First-principles data

HSE06-D3(BJ)//r²SCAN+rVV10 gives bis(cyclopentadienyl)dimethylhafnium adsorbed on amorphous WO3 surface bearing 4.1 OH groups per square nanometer, a model of the native oxide on W metal (1.46 nm² of surface per supercell) (remark: not checked against measurements; one patch of a glass that a learned potential made) a molecular adsorption energy (negative if bound) of -0.87 eV. scalar-relativistic Hartree-Fock gives an isolated pair of neutral He and Be atoms (lowest electronic state found, spin-unrestricted) (remark: unlike r2SCAN's) a net number of unpaired spins (0.45 Å apart) of 2, a net number of unpaired spins (0.5 Å apart) of 2, a net number of unpaired spins (1 Å apart) of 2, a net number of unpaired spins (1.1 Å apart) of 2 and a net number of unpaired spins (1.2 Å apart) of 2. ωB97X-D3(BJ) gives gaseous LuBr3⁺ (doublet, cation of: lutetium tribromide) a zero-point energy of 0.058 eV. r²SCAN + Landauer transport gives aluminum in place of ruthenium at an asymmetric 52.2° Σ75 (3 -4 0)/(2 -11 10) grain boundary in RuAl with the CsCl structure (most stable configuration found, antisite areal density 3.0 nm⁻²) (remark: this method missed its lab check on pure metals' clean boundaries) a specific resistance of 2.06 fΩ m², a mean electron reflection probability (incident from the (3 -4 0) grain) of 73.6 %, a mean electron reflection probability (incident from the (2 -11 10) grain) of 73.7 % and a Landauer conductance per area of 0.3580 ×10¹⁵ S/m². B3LYP-D4/C-PCM with no outer waters predicts that aqueous [Ti(C4H4O6)(OH)2(H2O)2] (distorted octahedral, singlet, ligand bound by 1 alcohol O and 1 carboxyl O, protonated at alcohol O and carboxyl O; ligand, in any protonation state: L-tartrate) has a highest harmonic wavenumber of 3814 cm-1. PBEsol on r²SCAN geometries gives an extra Mg atom in amorphous Si3N4 (charge +2, Fermi level at mid-gap, mean over cells' lowest sites) (remark: not checked against measurements; a learned potential made the glass; the guest binds to a flaw of the glass in some cells) a solution energy (against bulk Mg) of -0.52 eV and a solution energy (against a free Mg atom) of -2.23 eV. ωB97M-V//ωB97X-D3(BJ) predicts that gas-phase ligand exchange between GeCl4 and Si2H6 to form GeHCl3 and SiH3SiH2Cl has a Eckart tunneling factor at the highest transition state (100 °C) of 1.1, a Eckart tunneling factor at the highest transition state (200 °C) of 1, a Eckart tunneling factor at the highest transition state (300 °C) of 1 and a Eckart tunneling factor at the highest transition state (400 °C) of 1. r²SCAN+rVV10 gives GaMe3 adsorbed on bare AlN(10-10) (coverage 1.08 per nm², intact) (remark: partly dissociated, with a bond stretched by over 18%; at best metastable, as a reacted form is lower in r2SCAN+rVV10) a shortest bond from adsorbate C to surface Al of 2.06 Å, a shortest bond from adsorbate Ga to surface N of 1.98 Å and a largest change in Ga-C bond length on adsorption of 0.418 Å. r²SCAN+rVV10//rev-vdW-DF2 predicts that CH2NC* → CH2* + CN* on Al/Rh-terminated RhAl(110) (remark: the same calculation in rev-vdW-DF2 missed its lab check) has an activation barrier from the adsorbed reactant of 0.68 eV. DFT (r2SCAN) gives Al substituting for Si at the (211) twin boundary in C11b MoSi2 (preferred segregation site, areal solute density 1/0.85 nm⁻²) a shortest Al-Si distance from the solute of 2.55 Å, a shortest Al-Mo distance from the solute of 2.69 Å, a Bader charge of the Al solute of 1.85 e and a Voronoi volume of the Al solute of 15.5 Å³. harmonic transition-state theory on r²SCAN+rVV10//rev-vdW-DF2 predicts that the reaction RuCp2* → Ru(cyclo[CCHCHCHCH])(Cp)* + H* on Ru(0001) precovered with 1.9 (Cp) per nm² (1.59 nm² cell) (remark: the same calculation in rev-vdW-DF2 missed its lab check on clean surfaces' barriers; any barrier to entering the layer is left out; may be too fast, as any rise to the separated fragments isn't counted) has a log10 of the reaction probability per collision from the gas (300 °C, if the layer doesn't block it) of 0.0. hybrid DFT (HSE06) gives the F_C defect in diamond (C) (charge +2, spin 1/2, about C3v symmetry, nucleus: C with 4 C at 1.53 to 1.55 Å, 2.53 Å from the atom with the most spin, mean of 3 alike, the higher in isotropic coupling's size of 2 such) a principal ¹³C hyperfine value (smallest in size) of 8.91 MHz, a principal ¹³C hyperfine value (middle in size) of 9.91 MHz, a principal ¹³C hyperfine value (largest in size) of 11.9 MHz and a core-polarization part of the isotropic ¹³C hyperfine coupling of -0.23 MHz. harmonic transition-state theory on RPBE//rev-vdW-DF2 gives the elementary step CH2C(O)CC(C)O* + * → CHC(O)CC(C)O* + H* on Mo(321) a log10 of the forward rate constant in s⁻¹ (200 °C) of 10.0, a log10 of the forward rate constant in s⁻¹ (300 °C) of 10.5, a log10 of the forward rate constant in s⁻¹ (400 °C) of 10.9 and a log10 of the backward rate constant in s⁻¹ (300 °C, per site at unit coverages) of 4.2. r²SCAN+rVV10//rev-vdW-DF2 predicts that cyclopentadiene adsorbed on Ni/Si-terminated NiSi(111) (remark: the same calculation in rev-vdW-DF2 missed its lab check on binding energies) has a harmonic free energy of adsorption at 10 Pa (200 °C) of -0.84 eV, a harmonic free energy of adsorption at 10 Pa (300 °C) of -0.53 eV and a harmonic free energy of adsorption at 10 Pa (400 °C) of -0.24 eV. r²SCAN ΔSCF on r²SCAN+rVV10 geometries gives a C atom (in C4H8O; bonded to 2 H and 2 C; C-C 1.52 Å) of reacted butanal (inserted into a surface Si-O bond) on amorphous SiO2 with 4.1 OH per nm² (coverage 0.69 per nm²) (remark: its lab check passed, but had no case like this; one small patch, and a learned potential made the glass; the surface is metastable, as it has a lower form; other products may be lower) a core-level C 1s binding energy (from the vacuum level of the adsorbate-free surface, calibrated to one measured line) of 290.20 eV. PBE0-D4//rev-vdW-DF2 gives solid In(Me)3 (molecular crystal, space group P42/n, 8 formula units per primitive cell) (remark: the same calculation in rev-vdW-DF2 missed its lab check on differences between like compounds; melting and decomposition are ignored; this method overstates metal-organics' vapor pressures, on average over tenfold; the crystal has an imaginary mode; a very soft mode may overstate the entropy and pressure) a log10 of the vapor pressure in Pa (-75 °C) of -2.0, a log10 of the vapor pressure in Pa (-25 °C) of 1.4, a log10 of the vapor pressure in Pa (25 °C) of 3.6 and a sublimation temperature at a vapor pressure of 1 Torr of 263 K. optB88-vdW//rev-vdW-DF2 gives the reaction Rh(C2H4)2Cp(g) + 9/2 N2H4(g) → Rh(s) + 9 HCN(g) + 11 H2(g) (remark: this method missed its lab check, putting depositions too far uphill) an electronic reaction energy of 9.04 eV, a reaction free energy with each gas at 1 bar (200 °C) of -3.45 eV, a reaction free energy with each gas at 1 bar (300 °C) of -5.45 eV and a reaction free energy with each gas at 1 bar (400 °C) of -7.48 eV. r²SCAN-D4/SMD//B3LYP-D4 gives Si-O scission by HO2⁻(aq) (no O-O scission in the anion, SiO2 modeled as the cluster Si(OH)3-OSiH3) (3 additional explicit water molecules, 1 M etchant, associative mechanism) (remark: this method missed its lab check) a Gibbs energy barrier at 25 °C (largest rise from the reactants or any minimum reached first) of 64.0 kJ/mol and a log10 of the Eyring rate per bond in s⁻¹ (25 °C, 1 mol/L of etchant) of 1.6. PBEsol on HSE06 geometries predicts that the V_Si–F_i pair in diamond cubic Si (charge 0, spin 1/2, about Cs symmetry, nucleus: Si with 3 Si at 2.32 to 2.33 Å, with the most spin) (remark: the isotropic part lacks core polarization) has an isotropic ²⁹Si hyperfine coupling a of -196 MHz and an axial ²⁹Si hyperfine coupling b (A∥ = a + 2b) of -45.5 MHz. HSE06 on r²SCAN geometries gives an O atom (bonded to 1 In and 2 Zn; 2.81 Å from the defect) at an O vacancy holding two H (charge +2; as one H on metal and a hydroxyl; the missing O was bonded to 3 In; nearest metals In at 2.0 Å, In at 2.3 Å, In at 2.6 Å, In at 2.9 Å and In at 3.3 Å) in amorphous In-Ga-Zn oxide (In:Ga:Zn = 5:1:6) (remark: such values missed their lab check; a learned potential made the glass; the sign means little, as η is near 1) a quadrupole coupling C_Q of ¹⁷O of -3.31 MHz. a collision-limit estimate on CCSD(T)//PBE0-D3(BJ) predicts that the gas-phase reaction In(mmp) → In + mmp (mmp: 1-methoxy-2-methyl-2-propoxo) (remark: not checked against measurements; spin-orbit coupling is treated only roughly) has a log10 of an upper bound on the high-pressure rate constant in s⁻¹ (200 °C) of -24.8, a log10 of an upper bound on the high-pressure rate constant in s⁻¹ (300 °C) of -17.6 and a log10 of an upper bound on the high-pressure rate constant in s⁻¹ (400 °C) of -12.5. ωB97M-V/SMD//B3LYP-D4 gives the aqueous cleavage of the Sn-O bond of Sn(OH)3-OSn(OH)3 (a cluster model of SnO2) by HBr (3 further explicit waters, etchant at 1 mol/L, its parts already together, a path on which the metal first binds the new group) (remark: this method missed its lab check; includes the metal's uptake of water; the metal may hold too few waters; forms with a further bridge, which can be much lower, were left out) an electronic energy of the reactant complex relative to the separated reactants of -167.0 kJ/mol, an electronic energy of the first transition state relative to the separated reactants (Sn-Br forms and H transfer) of -153.8 kJ/mol, an electronic energy of the intermediate relative to the separated reactants (with the bond whole and a new group other than water on the metal) of -197.2 kJ/mol, an electronic energy of the second transition state relative to the separated reactants (Sn-O breaks) of -154.8 kJ/mol and an electronic energy of the product complex relative to the separated reactants of -156.8 kJ/mol. ωB97M-V/SMD//B3LYP-D4 predicts that the aqueous cleavage of the Si-Si bond of Si(OH)3-SiH3 (a cluster model of silicon) by acid hydrolysis with H3O⁺ (3 further explicit waters, etchant at 1 mol/L, associative path) (remark: this method missed its lab check; probably too high, as the hydronium must stay beside the bond) has a Gibbs energy barrier at 25 °C (largest rise from the reactants or any minimum reached first) of 139.3 kJ/mol, a log10 of the Eyring rate per bond in s⁻¹ (25 °C, 1 mol/L of etchant) of -11.6 and a log10 of the second-order Eyring rate constant per bond in L mol⁻¹ s⁻¹ (25 °C, dilute limit) of -11.6. HSE06 on r²SCAN geometries predicts that an O atom (bonded to 1 Ga and 3 Zn; 3.62 Å from the defect) at an O vacancy holding one H (charge +1; as H on metal; the missing O was bonded to 1 In, 1 Ga and 1 Zn; nearest metals Ga at 1.8 Å, In at 2.1 Å, Zn at 2.5 Å, Ga at 2.8 Å and Zn at 3.4 Å) in amorphous InGaZnO_x (In/Ga/Zn molar ratio 1/2/1) (remark: such values missed their lab check; a learned potential made the glass) has a quadrupole coupling C_Q of ¹⁷O of -3.73 MHz. LAK ΔSCF on r²SCAN geometries gives an O atom (of a hydroxyl; neighbours Zn at 2.08 Å (which has 4 O), In at 2.24 Å (6 O), In at 2.24 Å (5 O); H at 0.971 Å; 0.97 Å from the defect) at interstitial H (charge -1; as a hydroxyl; nearest metals Zn at 2.4 Å, Zn at 2.4 Å, In at 2.6 Å, In at 2.7 Å and In at 2.9 Å) in amorphous InGaZnO_x (In/Ga/Zn molar ratio 3/1/2) (remark: a learned potential made the glass; the structure isn't a minimum in HSE06; it may ionize in a larger cell; metals trap two of the electrons, and in HSE06 such forms are almost never as stable as charge +1; includes a lasting rearrangement of the glass; without the cell's charged background, about 0.2 eV higher per unit of positive charge) a core-level O 1s binding-energy shift (relative to its element's mean in the defect-free film) of 1.55 eV. r²SCAN+rVV10 gives charge-compensated Y/Sc co-doped polar orthorhombic Hf0.5Zr0.5O2 (Pca2_1) with Y on 3.12% and Sc on 3.12% of cation sites and vacancies on 1.56% of O sites (cell and ions relaxed to zero stress, single Hf15Zr15YScO63 SQS cell) a density of 7.986 g/cm³ and an effective polar phonon frequency of 307 cm-1. DFT (r2SCAN) gives an O atom (bonded to 2 Ga and 1 Zn; 3.69 Å from the defect) at an O vacancy (charge 0; the missing O was bonded to 2 Ga and 1 Zn; nearest metals Ga at 1.6 Å, Ga at 1.8 Å, Zn at 2.5 Å, Ga at 3.0 Å and Ga at 3.3 Å) in amorphous Ga-Zn oxide (Ga:Zn = 5:1) (remark: such values missed their lab check; a learned potential made the glass) a quadrupole coupling C_Q of ¹⁷O of 5.35 MHz and a field-gradient asymmetry η of 0.39. LC-ωPBE-D3(BJ)/SMD//B3LYP-D4 predicts that Si–N bond cleavage by F⁻ in the silicon nitride cluster model Si(NH2)F2-NHSiH3 in aqueous solution (3 additional explicit water molecules, 1 M etchant, associative mechanism) (remark: this method missed its lab check; the change with temperature is unreliable; ωB97M-V's Si-N barriers are far below those from measured etch rates) has a log10 of the Eyring rate per bond in s⁻¹ (80 °C, 1 mol/L of etchant) of 2.3. B3LYP-D4/C-PCM predicts that the aqueous Ga(OH)2(H2O)-AsH2 + HCl reaction (Ga–As cleavage, GaAs cluster model) (explicit solvation by 3 extra waters, 1 molar etchant in preassociated form, direct channel, not via an adduct) (remark: this method missed its lab check; a lower path may exist; the metal has fewer neighbors than in many solids, so may react far more easily than its film; the metal may hold too few waters; ωB97M-V's barriers on metals are below measured ones) has a Gibbs energy rise at 25 °C (between the two points that set ωB97M-V's barrier) of 84.4 kJ/mol. DLPNO-CCSD(T)/CBS//B3LYP-D4 plus ωB97M-V/SMD solvation gives the Si–N bond-breaking reaction between HCl and Si(NH2)3-NH2 (silicon nitride in the cluster approximation) under aqueous conditions (explicit solvation by 3 extra waters, 1 molar etchant in preassociated form, associative channel, distinct from the lowest channel identified) (remark: this method missed its lab check; ωB97M-V's Si-N barriers are far below those from measured etch rates) a Gibbs energy barrier at 25 °C (largest rise from the reactants or any minimum reached first) of 57.1 kJ/mol. r²SCAN with half a core hole gives an O atom (neighbours Ga at 1.90 Å (which has 3 O), Ga at 2.14 Å (4 O), In at 2.19 Å (6 O), In at 2.37 Å (6 O); 2.61 Å from the defect) at an O vacancy (charge 0; the missing O was bonded to 1 In and 2 Ga; nearest metals Ga at 1.6 Å, Ga at 1.9 Å, In at 2.0 Å, Ga at 3.2 Å and In at 3.2 Å) in amorphous indium-gallium oxide (3:1 In:Ga) (1 eV broadening, energies calibrated against the measured ZnO peak) (remark: not checked against measurements; a learned potential made the glass) a peak cross-section of the O K-edge absorption (1st of 4 peaks) of 0.96 Mb, a peak cross-section of the O K-edge absorption (2nd of 4 peaks) of 0.78 Mb, a peak cross-section of the O K-edge absorption (3rd of 4 peaks) of 0.94 Mb and a peak cross-section of the O K-edge absorption (4th of 4 peaks) of 0.94 Mb. HSE06 on r²SCAN geometries predicts that an O atom (bonded to 1 In and 3 Zn at 1.88 to 2.25 Å) in amorphous In-Zn oxide (In:Zn = 2:1) (defect-free, quenched sample 2) (remark: such values missed their lab check; a learned potential made the glass) has a quadrupole coupling C_Q of ¹⁷O of 2.33 MHz.